DFT results

At the LAK on r2SCAN geometries level, interstitial H (charge 0; as H on metal; nearest metals Zn at 1.7 Å, Zn at 1.8 Å, Ga at 2.9 Å, In at 3.0 Å and Zn at 3.1 Å) in non-crystalline In–Ga–Zn oxide with [In]:[Ga]:[Zn] = 5:1:6 (remark: not checked against measurements; a learned potential made the glass; the structure isn't a minimum in HSE06; this form is never the stable one in HSE06) shows a second-moment width √M2 of the full In, Ga and H ESR hyperfine envelope of 12.4 mT, a root-mean-square width of the entire electron spin resonance spectrum arising from indium, gallium and hydrogen hyperfine interactions (neglecting the nucleus that broadens it most) of 9.6 mT and a spin participation number divided by the number of atoms in the cell (N ≈ 160) of 0.118.

According to DFT-r2SCAN, an O vacancy (charge +1; the missing O was bonded to 1 In and 2 Ga; nearest metals Ga at 2.1 Å, Ga at 2.5 Å, In at 2.6 Å, In at 3.3 Å and Ga at 3.3 Å) in amorphous In-Ga-O with In:Ga = 2:1 (remark: not checked against measurements; a learned potential made the glass; it may ionize in a larger cell; this form is never the stable one in HSE06) has a second-moment width √M2 of the full In, Ga and H ESR hyperfine envelope of 103.5 mT, a root-mean-square width of the entire electron spin resonance spectrum arising from indium, gallium and hydrogen hyperfine interactions (neglecting the nucleus that broadens it most) of 52.5 mT and a spin participation number divided by the number of atoms in the cell (N ≈ 180) of 0.040.

According to DFT-r2SCAN, an O vacancy (charge +1; the missing O was bonded to 4 Zn; nearest metals Zn at 1.9 Å, Zn at 1.9 Å, Zn at 2.1 Å, Zn at 2.8 Å and Ga at 3.3 Å) in amorphous Ga-Zn-O with Ga:Zn = 1:1 (remark: not checked against measurements; a learned potential made the glass; this form is never the stable one in HSE06) has a second-moment width √M2 of the full In, Ga and H ESR hyperfine envelope of 2.7 mT, a root-mean-square width of the entire electron spin resonance spectrum arising from indium, gallium and hydrogen hyperfine interactions (neglecting the nucleus that broadens it most) of 1.6 mT and a spin participation number divided by the number of atoms in the cell (N ≈ 160) of 0.055.

According to DFT-r2SCAN, an O vacancy (charge +1) in non-crystalline In–Ga–Zn oxide with [In]:[Ga]:[Zn] = 1:1:4 (remark: not checked against measurements; a learned potential made the glass; such forms are almost never the stable ones; some sites may ionize in a larger cell) has an rms width of the whole ESR spectrum from In, Ga and H hyperfine splittings (mean of 21 sites) of 74.2 mT, a standard deviation σ of the entire electron paramagnetic resonance spectrum due to indium, gallium and hydrogen hyperfine splittings, smallest of 21 sites of 3.4 mT, a total In, Ga and H hyperfine broadening of the ESR signal (1σ), highest of 21 sites of 402.8 mT and a spread in overall ESR rms width from combined In, Ga and H hfs (1σ over 21 sites) of 92.3 mT.

At the DFT-r2SCAN level, an O vacancy holding one H (charge 0; as H on metal; the missing O was bonded to 2 In and 1 Ga; nearest metals Ga at 1.7 Å, In at 1.9 Å, Ga at 3.3 Å, In at 3.4 Å and Zn at 3.7 Å) in a-InGaZnO₄ (low density, 4.75 g/cc) (remark: not checked against measurements; a learned potential made the glass; this form is never the stable one in HSE06) shows a second-moment width √M2 of the full In, Ga and H ESR hyperfine envelope of 668.8 mT, a root-mean-square width of the entire electron spin resonance spectrum arising from indium, gallium and hydrogen hyperfine interactions (neglecting the nucleus that broadens it most) of 27.9 mT and a spin participation number divided by the number of atoms in the cell (N ≈ 170) of 0.020.

At the HSE06 on r2SCAN geometries level, an O vacancy (charge +1; the missing O was bonded to 2 In and 2 Zn; nearest metals In at 1.9 Å, Zn at 2.2 Å, In at 2.3 Å, Zn at 2.6 Å and In at 3.4 Å) in non-crystalline In–Ga–Zn oxide with [In]:[Ga]:[Zn] = 4:2:3 (remark: not checked against measurements; a learned potential made the glass; this form is never the stable one in HSE06) shows a second-moment width √M2 of the full In, Ga and H ESR hyperfine envelope of 293.9 mT, a root-mean-square width of the entire electron spin resonance spectrum arising from indium, gallium and hydrogen hyperfine interactions (neglecting the nucleus that broadens it most) of 123.5 mT and a spin participation number divided by the number of atoms in the cell (N ≈ 170) of 0.048.

At the LAK on r2SCAN geometries level, an O vacancy holding one H (charge 0; as H on metal; the missing O was bonded to 2 Ga and 1 Zn; nearest metals Zn at 1.9 Å, Ga at 2.0 Å, Ga at 2.0 Å, Zn at 2.5 Å and Ga at 3.3 Å) in amorphous Ga-Zn-O with Ga:Zn = 1:2 (remark: not checked against measurements; a learned potential made the glass; it may ionize in a larger cell; this form is never the stable one in HSE06) shows a second-moment width √M2 of the full In, Ga and H ESR hyperfine envelope of 99.5 mT, a root-mean-square width of the entire electron spin resonance spectrum arising from indium, gallium and hydrogen hyperfine interactions (neglecting the nucleus that broadens it most) of 16.5 mT and a spin participation number divided by the number of atoms in the cell (N ≈ 160) of 0.039.

At the LAK on r2SCAN geometries level, an O vacancy (charge +1; the missing O was bonded to 3 Ga and 1 Zn; nearest metals Ga at 1.7 Å, Ga at 2.1 Å, Ga at 2.1 Å, Zn at 2.7 Å and Ga at 3.5 Å) in amorphous Ga-Zn-O with Ga:Zn = 5:1 (remark: not checked against measurements; a learned potential made the glass; this form is never the stable one in HSE06) shows a second-moment width √M2 of the full In, Ga and H ESR hyperfine envelope of 64.1 mT, a root-mean-square width of the entire electron spin resonance spectrum arising from indium, gallium and hydrogen hyperfine interactions (neglecting the nucleus that broadens it most) of 8.0 mT and a spin participation number divided by the number of atoms in the cell (N ≈ 170) of 0.044.

According to DFT-r2SCAN, an O vacancy (charge +1; the missing O was bonded to 2 Ga and 1 Zn; nearest metals Ga at 1.7 Å, Ga at 1.8 Å, Zn at 2.2 Å, Zn at 3.0 Å and Ga at 3.0 Å) in amorphous Ga-Zn-O with Ga:Zn = 2:1 (remark: not checked against measurements; a learned potential made the glass; this form is never the stable one in HSE06) has a second-moment width √M2 of the full In, Ga and H ESR hyperfine envelope of 61.7 mT, a root-mean-square width of the entire electron spin resonance spectrum arising from indium, gallium and hydrogen hyperfine interactions (neglecting the nucleus that broadens it most) of 17.3 mT and a spin participation number divided by the number of atoms in the cell (N ≈ 170) of 0.048.

At the LAK on r2SCAN geometries level, an O vacancy holding one H (charge 0; as H on metal; the missing O was bonded to 1 In and 3 Zn; nearest metals In at 1.9 Å, Zn at 1.9 Å, In at 2.4 Å, In at 2.6 Å and Zn at 3.2 Å) in amorphous In-Zn oxide (In:Zn = 1:2) (remark: not checked against measurements; a learned potential made the glass; it may ionize in a larger cell; this form is never the stable one in HSE06) shows a second-moment width √M2 of the full In, Ga and H ESR hyperfine envelope of 178.5 mT, a root-mean-square width of the entire electron spin resonance spectrum arising from indium, gallium and hydrogen hyperfine interactions (neglecting the nucleus that broadens it most) of 5.3 mT and a spin participation number divided by the number of atoms in the cell (N ≈ 160) of 0.072.

According to DFT-r2SCAN, an O vacancy (charge +1; the missing O was bonded to 1 In and 2 Zn; nearest metals In at 1.7 Å, Zn at 2.1 Å, Zn at 2.7 Å, In at 3.6 Å and In at 3.6 Å) in amorphous In-Zn-O with In:Zn = 5:1 (remark: not checked against measurements; a learned potential made the glass; this form is never the stable one in HSE06) has a second-moment width √M2 of the full In, Ga and H ESR hyperfine envelope of 344.6 mT, a root-mean-square width of the entire electron spin resonance spectrum arising from indium, gallium and hydrogen hyperfine interactions (neglecting the nucleus that broadens it most) of 13.7 mT and a spin participation number divided by the number of atoms in the cell (N ≈ 170) of 0.039.

At the HSE06 on r2SCAN geometries level, an O vacancy holding one H (charge 0; as H on metal; the missing O was bonded to 1 In, 1 Ga and 1 Zn; nearest metals Ga at 1.9 Å, In at 2.0 Å, Zn at 2.3 Å, In at 2.8 Å and Ga at 3.0 Å) in non-crystalline In–Ga–Zn oxide with [In]:[Ga]:[Zn] = 3:2:1 (remark: not checked against measurements; a learned potential made the glass; it may ionize in a larger cell; this form is never the stable one in HSE06) shows a second-moment width √M2 of the full In, Ga and H ESR hyperfine envelope of 519.7 mT, a root-mean-square width of the entire electron spin resonance spectrum arising from indium, gallium and hydrogen hyperfine interactions (neglecting the nucleus that broadens it most) of 88.0 mT and a spin participation number divided by the number of atoms in the cell (N ≈ 170) of 0.033.

At the DFT-r2SCAN level, an O vacancy (charge +1; the missing O was bonded to 1 In, 1 Ga and 2 Zn; nearest metals In at 1.8 Å, Zn at 2.2 Å, Zn at 2.6 Å, Ga at 3.0 Å and Ga at 3.6 Å) in non-crystalline In–Ga–Zn oxide with [In]:[Ga]:[Zn] = 3:1:2 (remark: not checked against measurements; a learned potential made the glass; this form is never the stable one in HSE06) shows a second-moment width √M2 of the full In, Ga and H ESR hyperfine envelope of 482.1 mT, a root-mean-square width of the entire electron spin resonance spectrum arising from indium, gallium and hydrogen hyperfine interactions (neglecting the nucleus that broadens it most) of 12.3 mT and a spin participation number divided by the number of atoms in the cell (N ≈ 170) of 0.037.

According to HSE06 on r2SCAN geometries, an O vacancy (charge +1; the missing O was bonded to 1 In and 2 Zn; nearest metals Zn at 1.7 Å, Zn at 2.0 Å, In at 2.4 Å, In at 3.4 Å and Zn at 3.6 Å) in amorphous In-Zn-O with In:Zn = 1:1 (remark: not checked against measurements; a learned potential made the glass; the structure isn't a minimum in HSE06; it may ionize in a larger cell; this form is never the stable one in HSE06) has a second-moment width √M2 of the full In, Ga and H ESR hyperfine envelope of 15.9 mT, a root-mean-square width of the entire electron spin resonance spectrum arising from indium, gallium and hydrogen hyperfine interactions (neglecting the nucleus that broadens it most) of 11.0 mT and a spin participation number divided by the number of atoms in the cell (N ≈ 160) of 0.043.

At the DFT-r2SCAN level, an O vacancy (charge +1; the missing O was bonded to 2 In and 1 Zn; nearest metals In at 1.5 Å, In at 2.5 Å, Zn at 2.7 Å, Ga at 3.2 Å and In at 3.5 Å) in non-crystalline In–Ga–Zn oxide with [In]:[Ga]:[Zn] = 3:1:1 (remark: not checked against measurements; a learned potential made the glass; this form is never the stable one in HSE06) shows a second-moment width √M2 of the full In, Ga and H ESR hyperfine envelope of 656.6 mT, a root-mean-square width of the entire electron spin resonance spectrum arising from indium, gallium and hydrogen hyperfine interactions (neglecting the nucleus that broadens it most) of 15.2 mT and a spin participation number divided by the number of atoms in the cell (N ≈ 170) of 0.027.

At the HSE06 on r2SCAN geometries level, an O vacancy (charge +1; the missing O was bonded to 1 In and 2 Ga; nearest metals Ga at 1.6 Å, Ga at 1.7 Å, In at 2.6 Å, Ga at 3.3 Å and In at 3.7 Å) in amorphous In-Ga-O with In:Ga = 1:5 (remark: not checked against measurements; a learned potential made the glass; this form is never the stable one in HSE06) shows a second-moment width √M2 of the full In, Ga and H ESR hyperfine envelope of 80.0 mT, a root-mean-square width of the entire electron spin resonance spectrum arising from indium, gallium and hydrogen hyperfine interactions (neglecting the nucleus that broadens it most) of 29.6 mT and a spin participation number divided by the number of atoms in the cell (N ≈ 180) of 0.034.

At the DFT-r2SCAN level, an O vacancy (charge +1; the missing O was bonded to 3 Ga; nearest metals Ga at 1.7 Å, Ga at 2.1 Å, Ga at 2.4 Å, Ga at 3.2 Å and Ga at 3.4 Å) in amorphous-phase Ga₂O₃ (remark: not checked against measurements; a learned potential made the glass; this form is never the stable one in HSE06) shows a second-moment width √M2 of the full In, Ga and H ESR hyperfine envelope of 145.1 mT, a root-mean-square width of the entire electron spin resonance spectrum arising from indium, gallium and hydrogen hyperfine interactions (neglecting the nucleus that broadens it most) of 8.6 mT and a spin participation number divided by the number of atoms in the cell (N ≈ 180) of 0.021.

According to HSE06 on r2SCAN geometries, an O vacancy holding one H (charge 0; as H on metal; the missing O was bonded to 1 In, 1 Ga and 2 Zn; nearest metals In at 2.0 Å, In at 2.0 Å, Zn at 2.1 Å, Ga at 2.6 Å and Zn at 3.3 Å) in amorphous In-Ga-Zn oxide (In:Ga:Zn = 1:1:2) (remark: not checked against measurements; a learned potential made the glass; it may ionize in a larger cell; this form is never the stable one in HSE06) has a second-moment width √M2 of the full In, Ga and H ESR hyperfine envelope of 273.6 mT, a root-mean-square width of the entire electron spin resonance spectrum arising from indium, gallium and hydrogen hyperfine interactions (neglecting the nucleus that broadens it most) of 154.5 mT and a spin participation number divided by the number of atoms in the cell (N ≈ 160) of 0.069.

At the HSE06 on r2SCAN geometries level, an O vacancy (charge +1; the missing O was bonded to 2 In and 1 Ga; nearest metals In at 1.9 Å, In at 2.0 Å, Ga at 2.8 Å, In at 3.2 Å and In at 4.0 Å) in non-crystalline In–Ga–Zn oxide with [In]:[Ga]:[Zn] = 4:1:1 (remark: not checked against measurements; a learned potential made the glass; it may ionize in a larger cell; this form is never the stable one in HSE06) shows a second-moment width √M2 of the full In, Ga and H ESR hyperfine envelope of 307.3 mT, a root-mean-square width of the entire electron spin resonance spectrum arising from indium, gallium and hydrogen hyperfine interactions (neglecting the nucleus that broadens it most) of 167.4 mT and a spin participation number divided by the number of atoms in the cell (N ≈ 170) of 0.054.

According to LAK on r2SCAN geometries, interstitial H (charge 0; with a neutral H atom or a hole on O) in amorphous In-Ga-Zn oxide (In:Ga:Zn = 1:2:1) (remark: not checked against measurements; a learned potential made the glass; such forms are almost never the stable ones; some sites aren't minima in HSE06; some sites ionize in HSE06) has an rms width of the whole ESR spectrum from In, Ga and H hyperfine splittings (mean of 9 sites) of 19.6 mT, a standard deviation σ of the entire electron paramagnetic resonance spectrum due to indium, gallium and hydrogen hyperfine splittings, smallest of 9 sites of 13.8 mT, a total In, Ga and H hyperfine broadening of the ESR signal (1σ), highest of 9 sites of 27.9 mT and a spread in overall ESR rms width from combined In, Ga and H hfs (1σ over 9 sites) of 3.8 mT.

At the HSE06 on r2SCAN geometries level, an O vacancy (charge +1; the missing O was bonded to 2 In and 2 Ga; nearest metals Ga at 1.9 Å, In at 2.0 Å, In at 2.6 Å, Ga at 2.7 Å and Zn at 3.0 Å) in amorphous In-Ga-Zn oxide (In:Ga:Zn = 2:3:1) (remark: not checked against measurements; a learned potential made the glass; this form is never the stable one in HSE06) shows a second-moment width √M2 of the full In, Ga and H ESR hyperfine envelope of 155.5 mT, a root-mean-square width of the entire electron spin resonance spectrum arising from indium, gallium and hydrogen hyperfine interactions (neglecting the nucleus that broadens it most) of 45.3 mT and a spin participation number divided by the number of atoms in the cell (N ≈ 170) of 0.045.

At the DFT-r2SCAN level, interstitial H (charge 0; as H on metal; nearest metals Zn at 1.7 Å, Zn at 1.7 Å, Zn at 2.6 Å, Zn at 2.8 Å and Zn at 2.9 Å) in amorphous In-Zn oxide (In:Zn = 1:5) (remark: not checked against measurements; a learned potential made the glass; this form is never the stable one in HSE06) shows a second-moment width √M2 of the full In, Ga and H ESR hyperfine envelope of 12.6 mT, a root-mean-square width of the entire electron spin resonance spectrum arising from indium, gallium and hydrogen hyperfine interactions (neglecting the nucleus that broadens it most) of 3.8 mT and a spin participation number divided by the number of atoms in the cell (N ≈ 150) of 0.063.

According to LAK on r2SCAN geometries, interstitial H (charge 0; as H on metal; nearest metals Zn at 1.7 Å, Zn at 1.8 Å, Zn at 2.4 Å, Zn at 2.7 Å and Zn at 3.4 Å) in amorphous Ga-Zn-O with Ga:Zn = 1:5 (remark: not checked against measurements; a learned potential made the glass; the structure isn't a minimum in HSE06; this form is never the stable one in HSE06) has a second-moment width √M2 of the full In, Ga and H ESR hyperfine envelope of 10.7 mT, a root-mean-square width of the entire electron spin resonance spectrum arising from indium, gallium and hydrogen hyperfine interactions (neglecting the nucleus that broadens it most) of 0.2 mT and a spin participation number divided by the number of atoms in the cell (N ≈ 150) of 0.056.

At the DFT-r2SCAN level, an O vacancy (charge +1; the missing O was bonded to 1 Ga and 3 Zn; nearest metals Ga at 1.8 Å, Zn at 1.9 Å, Zn at 2.1 Å, Zn at 2.6 Å and Ga at 3.1 Å) in amorphous In-Ga-Zn oxide (In:Ga:Zn = 1:3:6) (remark: not checked against measurements; a learned potential made the glass; this form is never the stable one in HSE06) shows a second-moment width √M2 of the full In, Ga and H ESR hyperfine envelope of 26.2 mT, a root-mean-square width of the entire electron spin resonance spectrum arising from indium, gallium and hydrogen hyperfine interactions (neglecting the nucleus that broadens it most) of 12.2 mT and a spin participation number divided by the number of atoms in the cell (N ≈ 150) of 0.070.